GGA-PBEsol gives α-Sn in Fd-3m (at 2 GPa) a lattice parameter a of 6.445 Å, a density ρ of 5.890 g/cm^3, a mean nearest-neighbor separation of 2.791 Å, a distance from tin to the closest atom in its first coordination shell of 2.791 Å, a maximum distance from Sn to its first-shell neighbors of 2.791 Å and a volume strain εV of -4.260 %. In the lab, Sn (grey, Fd-3m) at ambient pressure shows a density of 5.76 g/cm³ (298 K). In the lab, Sn (α, diamond, Fd-3m) at ambient pressure shows a = 6.491 Å (298 K).
GGA-PBEsol gives pyrochlore Lu2Zr2O7 in Fd-3m an elastic modulus C44 of 83.07 GPa, a Poisson's ratio from the Hill-averaged bulk and shear moduli of 0.280, a polycrystalline P-wave velocity of 6.244 km s⁻¹, a vt (polycrystal) of 3.451 km s⁻¹ and a Debye characteristic temperature from elastic data of 492.1 K.
GGA-PBE gives a 2D sheet of BiCl4Na a reciprocal of the direction-averaged inverse hole effective mass of 2.318 m_0.
PET-OMat-S (machine-learned potential) predicts that IrTe2 in Pnnm has an arithmetic mean of the Voigt and Reuss shear moduli of 33.53 GPa and an E_VRH of 90.23 GPa.
SevenNet-l3i5+D3(BJ) (machine-learned potential) gives PbCd4S4Se in I-4m2 (-1.5% biaxial strain in the (100) plane) a V/N of 27.5 Å^3/atom.
GGA-PBEsol predicts that As2In4PSb in R3m (+3% biaxial strain in the (0001) plane) has a lattice parameter a of 4.474 Å, a unit-cell parameter c of 41.88 Å, a density ρ of 5.227 g/cm^3, a mean nearest-neighbor separation of 2.645 Å, a distance from indium to the closest atom in its first coordination shell of 2.560 Å and a maximum distance from In to its first-shell neighbors of 2.824 Å.
DFT-LDA gives ordered Ge0.5Si0.5O2 in C2 (-0.75% biaxial strain in the (001) plane) (remark: doubtful) a reciprocal of the direction-averaged inverse hole effective mass of 6.022 m_0.
r²SCAN gives W2CSi in P-6m2 a near-Fermi-level density of states (DOS, window half-width ≈ 0.2 eV) of 0.289 states/eV per atom, a Fermi velocity averaged over the Fermi surface of 5.151 10⁵ m/s, an arithmetic mean of the Voigt and Reuss shear moduli of 180.8 GPa, an E_VRH of 451.3 GPa, an elastic modulus C11 of 462.2 GPa and an elastic modulus C12 of 180.4 GPa.
r²SCAN predicts that As2In3P in Imm2 has an energy relative to the C2 ordering with 50% unlike pairs of 0.059 meV/atom.
GGA-PBEsol gives CuPt-ordered In0.5Ga0.5Sb a frequency of the lowest Γ-point optical mode (negative values denote imaginary frequencies) of 33.04 cm-1.
DFT-LDA predicts that L11 CuPt in R-3m (+2% biaxial strain in the (0001) plane) has a near-Fermi-level density of states (DOS, window half-width ≈ 0.2 eV) of 0.434 states/eV per atom, a Fermi velocity averaged over the Fermi surface of 7.116 10⁵ m/s and an avg. in-plane stress (+ = tension) of 8.274 GPa.
GGA-PBEsol gives ordered Cd0.5Zn0.5F2 in Cmmm an enthalpy of formation of -2.21 eV/atom.